gaseous SbBr (name: antimony monobromide) was studied in G0W0@ωB97X-D3(BJ)//ωB97X-D3(BJ) (remark: not checked against measurements), where its binding energy of occupied level 7, counted from the highest, with levels of like energy grouped equals 24.1 eV. Within G0W0@ωB97X-D3(BJ)//ωB97X-D3(BJ), gaseous Fe(OH)(Me-amd) (name: (N,N'-dimethylacetamidinato)(hydroxo)iron) (remark: not checked against measurements) is found to have a binding energy of occupied level 7, counted from the highest, with levels of like energy grouped of 10.2 eV, a binding energy of occupied level 8, counted from the highest, with levels of like energy grouped of 10.4 eV, a binding energy of occupied level 9, counted from the highest, with levels of like energy grouped of 11.0 eV, a binding energy of occupied level 10, counted from the highest, with levels of like energy grouped of 11.2 eV, a binding energy of occupied level 11, counted from the highest, with levels of like energy grouped of 11.4 eV and a binding energy of occupied level 12, counted from the highest, with levels of like energy grouped of 11.5 eV. Within G0W0@ωB97X-D3(BJ)//ωB97X-D3(BJ), gaseous CH2=CF (name: 1-fluorovinyl radical) (remark: not checked against measurements) is found to have a binding energy of occupied level 7, counted from the highest, with levels of like energy grouped of 17.4 eV, a binding energy of occupied level 8, counted from the highest, with levels of like energy grouped of 17.5 eV, a binding energy of occupied level 9, counted from the highest, with levels of like energy grouped of 18.1 eV, a binding energy of occupied level 10, counted from the highest, with levels of like energy grouped of 20.9 eV, a binding energy of occupied level 11, counted from the highest, with levels of like energy grouped of 25.1 eV and a binding energy of occupied level 12, counted from the highest, with levels of like energy grouped of 39.3 eV. Within G0W0@ωB97X-D3(BJ)//ωB97X-D3(BJ), gaseous RhMeF2 (name: difluoro(methyl)rhodium) (remark: not checked against measurements) is found to have a binding energy of occupied level 7, counted from the highest, with levels of like energy grouped of 13.3 eV, a binding energy of occupied level 8, counted from the highest, with levels of like energy grouped of 13.6 eV, a binding energy of occupied level 9, counted from the highest, with levels of like energy grouped of 14.0 eV, a binding energy of occupied level 10, counted from the highest, with levels of like energy grouped of 14.4 eV, a binding energy of occupied level 11, counted from the highest, with levels of like energy grouped of 14.4 eV and a binding energy of occupied level 12, counted from the highest, with levels of like energy grouped of 14.9 eV. gaseous SiCl3(hfac) (name: trichloro(hexafluoroacetylacetonato)silane) was studied in G0W0@ωB97X-D3(BJ)//ωB97X-D3(BJ), where its binding energy of occupied level 7, counted from the highest, with levels of like energy grouped equals 13.2 eV, its binding energy of occupied level 8, counted from the highest, with levels of like energy grouped equals 13.4 eV, its binding energy of occupied level 9, counted from the highest, with levels of like energy grouped equals 13.6 eV, its binding energy of occupied level 10, counted from the highest, with levels of like energy grouped equals 14.7 eV, its binding energy of occupied level 11, counted from the highest, with levels of like energy grouped equals 15.0 eV and its binding energy of occupied level 12, counted from the highest, with levels of like energy grouped equals 15.5 eV. Within G0W0@ωB97X-D3(BJ)//ωB97X-D3(BJ), gaseous ICl3 (name: iodine trichloride) is found to have a binding energy of occupied level 7, counted from the highest, with levels of like energy grouped of 14.4 eV and a binding energy of occupied level 8, counted from the highest, with levels of like energy grouped of 15.5 eV. gaseous SiCl3(NCO) (name: trichloro(isocyanato)silane) was studied in G0W0@ωB97X-D3(BJ)//ωB97X-D3(BJ), where its binding energy of occupied level 7, counted from the highest, with levels of like energy grouped equals 16.8 eV, its binding energy of occupied level 8, counted from the highest, with levels of like energy grouped equals 16.9 eV and its binding energy of occupied level 9, counted from the highest, with levels of like energy grouped equals 18.1 eV. Within G0W0@ωB97X-D3(BJ)//ωB97X-D3(BJ), gaseous RuCl3(OH) (name: trichloro(hydroxo)ruthenium) (remark: not checked against measurements) is found to have a binding energy of occupied level 7, counted from the highest, with levels of like energy grouped of 13.2 eV, a binding energy of occupied level 8, counted from the highest, with levels of like energy grouped of 13.2 eV, a binding energy of occupied level 9, counted from the highest, with levels of like energy grouped of 14.0 eV, a binding energy of occupied level 10, counted from the highest, with levels of like energy grouped of 14.4 eV, a binding energy of occupied level 11, counted from the highest, with levels of like energy grouped of 14.9 eV and a binding energy of occupied level 12, counted from the highest, with levels of like energy grouped of 15.0 eV. Within G0W0@ωB97X-D3(BJ)//ωB97X-D3(BJ), gaseous POBr3 (name: tribromooxophosphorus) is found to have a binding energy of occupied level 7, counted from the highest, with levels of like energy grouped of 19.2 eV. Within G0W0@ωB97X-D3(BJ)//ωB97X-D3(BJ), gaseous SF2Br (name: bromodifluorosulfur) (remark: not checked against measurements) is found to have a binding energy of occupied level 7, counted from the highest, with levels of like energy grouped of 14.2 eV, a binding energy of occupied level 8, counted from the highest, with levels of like energy grouped of 14.8 eV, a binding energy of occupied level 9, counted from the highest, with levels of like energy grouped of 15.6 eV, a binding energy of occupied level 10, counted from the highest, with levels of like energy grouped of 15.9 eV, a binding energy of occupied level 11, counted from the highest, with levels of like energy grouped of 16.9 eV and a binding energy of occupied level 12, counted from the highest, with levels of like energy grouped of 18.5 eV. Within G0W0@ωB97X-D3(BJ)//ωB97X-D3(BJ), gaseous CuCp2 (name: bis(cyclopentadienyl)copper) (remark: not checked against measurements) is found to have a binding energy of occupied level 7, counted from the highest, with levels of like energy grouped of 10.7 eV, a binding energy of occupied level 8, counted from the highest, with levels of like energy grouped of 11.0 eV, a binding energy of occupied level 9, counted from the highest, with levels of like energy grouped of 11.2 eV, a binding energy of occupied level 10, counted from the highest, with levels of like energy grouped of 12.0 eV, a binding energy of occupied level 11, counted from the highest, with levels of like energy grouped of 12.6 eV and a binding energy of occupied level 12, counted from the highest, with levels of like energy grouped of 12.8 eV. Within G0W0@ωB97X-D3(BJ)//ωB97X-D3(BJ), gaseous Ni(CO)2(OH2) (name: aquadicarbonylnickel) (remark: not checked against measurements) is found to have a binding energy of occupied level 7, counted from the highest, with levels of like energy grouped of 14.3 eV, a binding energy of occupied level 8, counted from the highest, with levels of like energy grouped of 15.2 eV, a binding energy of occupied level 9, counted from the highest, with levels of like energy grouped of 15.2 eV, a binding energy of occupied level 10, counted from the highest, with levels of like energy grouped of 16.7 eV, a binding energy of occupied level 11, counted from the highest, with levels of like energy grouped of 18.3 eV and a binding energy of occupied level 12, counted from the highest, with levels of like energy grouped of 20.5 eV.